Computed values

DFT-PBEsol run on Ga3Ge2PtSc2Y (010) surface (Amm2), t_film = 5.9 Å finished: surface energy σ = 1.20 J/m^2
DFT-PBEsol run on AlCaGa3 (100) surface (I4mm), t_film = 8.6 Å finished: surface energy σ = 0.78 J/m^2
DFT-PBEsol run on LaScP2 (R-3m), (10-10) surface, 11.5 Å film finished: surface energy σ = 1.51 J/m^2
DFT-r2SCAN run on Ti2TaC2N (P-3m1), (10-10) surface, 8.0 Å film finished: surface energy σ = 3.59 J/m^2
DFT-r2SCAN run on AsRu5Ta2 (100) surface (Pbam), t_film = 13.5 Å finished: surface energy σ = 2.71 J/m^2
DFT-r2SCAN run on AgBa2O4 (001) surface (I4/mmm), t_film = 6.4 Å finished: surface energy σ = 0.51 J/m^2
DFT-PBEsol run on CGe3Si2 (11-20) surface (P3m1), t_film = 7.4 Å finished: surface energy σ = 0.95 J/m^2
DFT-r2SCAN run on Al2InN3 (010) surface (Cc), t_film = 9.7 Å finished: surface energy σ = 2.05 J/m^2
SevenNet-0 (machine-learned potential) run on MgPbSe3Sn (11-20) surface (P3m1), t_film = 6.2 Å finished: surface energy σ = 0.36 J/m^2
DFT-PBEsol run on PdTa4 (001) surface (Fmmm), t_film = 11.1 Å finished: surface energy σ = 2.56 J/m^2
DFT-HSE06 run on CaAg2S2 (P-3m1), (11-20) surface, 10.3 Å film finished: surface energy σ = 0.61 J/m^2
DFT-PBEsol run on PtRu (11-20) surface (R-3m), t_film = 5.4 Å finished: surface energy σ = 2.69 J/m^2
MEAM (force field) run on Ni4Pt3 (11-20) surface (R-3m), t_film = 6.6 Å finished: surface energy σ = 1.86 J/m^2
DFT-PBEsol run on I2O4Pb3Te (010) surface (Amm2), t_film = 8.6 Å finished: surface energy σ = 0.54 J/m^2
DFT-PBEsol run on Cu3AsTe4 (Pmn21), (010) surface, 14.3 Å film finished: surface energy σ = 0.31 J/m^2
HISS run on ordered In0.4Al0.6Sb (100) surface (I-4m2), t_film = 8.9 Å (remark: doubtful: it includes the strain energy of another functional's geometry) finished: surface energy σ = 0.59 J/m^2
PET-OMat-S (machine-learned potential) run on In2Se (indium(I) selenide) (Cmcm), (001) face, t_film = 15.0 Å finished: surface energy σ = 0.10 J/m^2
DFT-r2SCAN run on Mo2NiW3 (110) surface (Amm2), t_film = 7.8 Å finished: surface energy σ = 3.17 J/m^2
EAM (force field) run on CoFe2 (10-10) surface (P-3m1), t_film = 13.7 Å finished: surface energy σ = 1.94 J/m^2
MACE-MPA-0+D3(BJ) (machine-learned potential) run on Ga2GeS (I-42d), (110) surface, 7.9 Å film finished: surface energy σ = 0.70 J/m^2
DFT-r2SCAN run on CuIn2Sn2 (C2/c), (110) surface, 11.2 Å film (remark: doubtful: it includes the strain energy of another functional's geometry) finished: surface energy σ = 0.45 J/m^2
DFT-r2SCAN run on Au3CuIn (001) surface (P21/c), t_film = 8.3 Å (remark: doubtful: it includes the strain energy of another functional's geometry) finished: surface energy σ = 0.86 J/m^2
DFT-PBEsol run on SrCd2 (Imma), (110) surface, 4.3 Å film finished: surface energy σ = 0.73 J/m^2
DFT-PBEsol run on Ru3RhAl4 (I4/mmm), (100) surface, 10.5 Å film finished: surface energy σ = 2.53 J/m^2
BLYP run on Al2LuNi (001) surface (Cmcm), t_film = 10.2 Å (remark: doubtful: it includes the strain energy of another functional's geometry) finished: surface energy σ = 1.37 J/m^2
DFT-PBEsol run on Ag2Al2Cu (11-20) surface (R3m), t_film = 4.3 Å finished: surface energy σ = 1.26 J/m^2
r2SCAN+SOC run on Be2Ru (10-10) surface (P63/mmc), t_film = 7.5 Å (remark: doubtful: it includes the strain energy of another functional's geometry) finished: surface energy σ = 3.07 J/m^2
DFT-HSE06 run on BaCrS3 (10-10) surface (P63/mmc), t_film = 22.8 Å (remark: doubtful: it includes the strain energy of another functional's geometry) finished: surface energy σ = 0.22 J/m^2
DFT-HSE06 run on HfMoZr (100) surface (I4mm), t_film = 5.0 Å (remark: doubtful: it includes the strain energy of another functional's geometry) finished: surface energy σ = 1.96 J/m^2
DFT-HSE06 run on Li3O4Os (010) surface (C2/m), t_film = 4.3 Å (remark: not the ground state; doubtful: it includes the strain energy of another functional's geometry) finished: surface energy σ = 1.48 J/m^2
DFT-PBEsol run on KAsF6 (potassium hexafluoroarsenate) (C2/m), (010) face, t_film = 7.7 Å finished: surface energy σ = 0.05 J/m^2
PET-OMAD-S (machine-learned potential) run on CuZrP2 (P4/nmm), (100) surface, 3.6 Å film finished: surface energy σ = 1.48 J/m^2